formula & space group & system & theory & remark & result \\
\hline
Mg3Cd3SeSTe4 & Cm & - & DFT (r2SCAN) & - & lattice parameter a 19.16 Å; unit-cell edge length b 4.488 Å; lattice parameter c 8.945 Å; ρ 4.582 g/cm³; mean nearest-neighbour distance 2.667 Å; lattice parameter β (conventional cell) 103.5 ° \\
Au2Cu4Sn3Bi3 & P3m1 & neutral V_Cu center (site 1 of 4), 36-atom cell & MS-B86bl & - & density of states within about 0.4 eV of the Fermi energy 0.417 states/eV per atom \\
tetragonal SrCuO2 & - & Cr_Cu center, 1 in 8 & hybrid DFT (HSE06) & doubtful: it includes the strain energy of another functional's geometry & energy of substitution -5.58 eV \\
SrCa2Ni9 & R-3m & - & DFT (r2SCAN) & - & density of states within about 0.4 eV of the Fermi energy 0.877 states/eV per atom; spin polarisation in the vicinity of the Fermi level -49.54 %; largest on-site spin moment 0.447 Bohr magnetons; energy relative to the composition-weighted average of CaNi3 and SrNi3 in their R-3m forms -1.736 meV per atom \\